Calculations on an O atom (neighbours Ga at 1.80 Å (which has 4 O), Zn at 1.93 Å (4 O), In at 2.15 Å (4 O); 3.04 Å from the defect) at an O vacancy (charge +1; the missing O was bonded to 2 In, 1 Ga and 1 Zn; nearest metals In at 2.0 Å, Zn at 2.2 Å, Ga at 2.3 Å, In at 2.8 Å and Zn at 3.2 Å) in amorphous InGaZnO4 with HSE06 on r2SCAN geometries (remark: not checked against measurements; a learned potential made the glass; it may ionize in a larger cell; this form is never the stable one in HSE06) yield an isotropic hyperfine interaction constant of the ¹⁷O nucleus of -77.9 MHz, a smallest-magnitude principal component of the oxygen-17 hyperfine interaction of -67.5 MHz, an oxygen-17 principal hyperfine parameter A of intermediate magnitude of -67.6 MHz and a largest-magnitude ¹⁷O A-tensor principal component of -98.5 MHz.

With r2SCAN on HSE06 geometries, we obtain for an As_N center in wurtzite AlN (charge +3, spin 1/2, about C1 symmetry, nucleus: Al with 4 N at 1.87 to 1.97 Å, 3.13 Å from the atom with the most spin) (remark: the isotropic part lacks core polarization) an isotropic ²⁷Al HFCC of 10.7 MHz and a ²⁷Al anisotropic hyperfine constant b (A∥ = a + 2b) of 1.24 MHz.

Calculations on Co_4 cluster supported on a MoSe2 monolayer (lowest-energy 3D or upright configuration) with r2SCAN+rVV10 yield a closest Co···Co contact within the cluster of 2.28 Å, a d_min to surface Se of 2.24 Å, a qB(cluster) of 0.85 e, a net Hirshfeld spin moment of the cluster of 6.6 Bohr magnetons and an adhesion energy from a single-point free-cluster reference at the supported geometry (positive if bound) of 3.72 eV.

Calculations on gaseous RuCp2 (10 Pa in 100 Pa N2) with unimolecular rate theory on ωB97M-V//PBE0-D3(BJ) (remark: this method missed its lab check on main-group rates) yield a log10 of an upper bound on the total one-step unimolecular decomposition rate in s⁻¹ at 100 °C of -50.3, a log10 of an upper bound on the total one-step unimolecular decomposition rate in s⁻¹ at 200 °C of -35.8, a log10 of an upper bound on the total one-step unimolecular decomposition rate in s⁻¹ at 300 °C of -26.4 and a log10 of an upper bound on the total one-step unimolecular decomposition rate in s⁻¹ at 400 °C of -19.7.

With transition-state theory on r2SCAN+rVV10, we obtain for the reaction Si-O + H2O → Si-OH + H-O of one molecule with one Si-O bond in p-OSG (SiCOH) with 2 CH3 per 3 Si (cell composition Si27C18O45H54) (at a typical Si–O–Si linkage of 134°, breaking bond 1.63 Å, target Si bonded to 3 O and 1 C, leaving O to 2 Si) (remark: not checked against measurements; the glass is a bond-switching model; may be several orders of magnitude too high; no tunnelling or back reaction) an intrinsic rate constant at 25 °C with the molecule in place at the bond (log10 of the value in s⁻¹) of -15.8 and a log10(r/s⁻¹) for the per-bond rate r at 25 °C and an equilibrium gas pressure of 1 bar of -16.7.

With r2SCAN+rVV10, we obtain for hydroxylated rutile SnO2(110), with 4.7 terminal OH and 4.7 bridging OH per nm², after adsorbing 0.8 HF per nm² (1.29 nm² cell) (remark: sensitive to the slab's thickness) an initial mean Bader charge of surface Sn later bonded to 1 added F of 2.60 e, a mean Bader charge of surface Sn bonded to 1 added F, after modification of 2.65 e, a mean interatomic distance, prior to modification, along the Sn–O back bonds that stay intact, for surface Sn binding 1 added F of 2.078 Å and a mean bond distance from surface Sn carrying 1 added F to its back-bonded O neighbours, intact bonds, after modification of 2.065 Å.

With r2SCAN+rVV10, we obtain for a surface Si atom (bonded to 3 Si, and to C of the adsorbate; 0.1 Å below the adsorbate-free surface's top heavy atom) beside reacted CF2 (turned into CHF2 (with H from the slab, on Si)) on Si(111), with one H on each top Si atom (coverage 0.87 per nm²) (remark: other products may be lower) an interatomic distance between bonded Si atoms of 2.34 Å and a length of the Si-C bond to the adsorbed species of 1.94 Å.

Calculations on the reaction O-[C2H6ClSi]* + Hf(NMe2)4 → O-Hf(NMe2)3* + [C2H6ClSi]NMe2 (Hf(NMe2)4 = tetrakis(dimethylamido)hafnium) at a full inhibitor layer of dichlorodimethylsilane (bound by SiMe2Cl2 + H* → SiC2H6Cl* + HCl; 2.8 per nm²) on non-crystalline SiO2 with 4.1 surface OH groups per square nanometer (supercell area of 1.45 nm²) with optB88-vdW//r2SCAN+rVV10 (remark: not checked against measurements; one patch of a glass that a learned potential made; the slab has a lower form) yield an energy change of reaction from isolated reactants to adsorbed products of 0.26 eV and an overall energy change of reaction from isolated reactants to isolated products of -0.63 eV.

With HSE06-D3(BJ)//r2SCAN+rVV10, we obtain for the reaction N-H* + Ru(EtCp)(NC4H4) → N-Ru(NC4H4)* + EtCpH (Ru(EtCp)(NC4H4) = (ethylcyclopentadienyl)(pyrrolyl)ruthenium) on amorphous Si3N4 with surface densities of 4.3 NH2 and 4.3 NH per nm² (supercell area of 1.16 nm²) (remark: r2SCAN+rVV10 missed its lab check on barriers; its edge-sharing tetrahedra may be unusually reactive; one patch of a glass that a learned potential made; the slab has a lower form) an energy barrier with respect to the adsorbed state of 2.23 eV and an ETS relative to the separated reactants of 1.17 eV.

With LAK, we obtain for orthorhombic K3Hg11 (Immm) (r2SCAN-optimized geometry with lattice parameters a < b < c) an a-axis ρ₀λ figure of merit in the constant-mean-free-path approximation of 28.1 ×10⁻¹⁶ Ω m², a ρ₀λ product along b (constant mean free path approximation) of 33.1 ×10⁻¹⁶ Ω m², a c-axis ρ₀λ figure of merit in the constant-mean-free-path approximation of 30.5 ×10⁻¹⁶ Ω m² and a ρ·λ (constant-MFP model, with ρ taken as 3/Tr σ) of 30.4 ×10⁻¹⁶ Ω m².

Calculations on the initial uptake of tricarbonyl(trimethylenemethane)ruthenium after the inhibitor trimethoxy(propyl)silane (100 Pa; a layer with a one-molecule gap in each cell wherever it stays) on clean W(110) vs. amorphous SiO2 with 4.1 OH/nm² (gas-phase precursor at a pressure of 10 Pa) with transition-state theory on r2SCAN+rVV10 (no better than guessing on published processes) (remark: this method missed its lab check on sticking probabilities; first steps on ideal surfaces, not a film's selectivity; one patch of a glass that a learned potential made; the reference surface relaxed to a lower form; the slab has a lower form; this approach missed its lab check on selectivity) yield a log10 of the ratio of the uptake rate on W(110) to that on SiO2 at 150 °C of 7.6.

Calculations on an O atom (bonded to 2 In and 2 Zn; 2.71 Å from the defect) at interstitial H (charge -1; as a hydroxyl; nearest metals Zn at 2.5 Å, Ga at 2.8 Å, In at 2.8 Å, In at 3.0 Å and In at 3.0 Å) in a-In–Ga–Zn–O with cation ratio In:Ga:Zn = 2:1:1 with LAK on r2SCAN geometries (remark: such values missed their lab check; a learned potential made the glass; it may ionize in a larger cell; metals trap two of the electrons, and in HSE06 such forms are almost never as stable as charge +1) yield a ¹⁷O NMR quadrupolar coupling parameter C_Q of -3.13 MHz.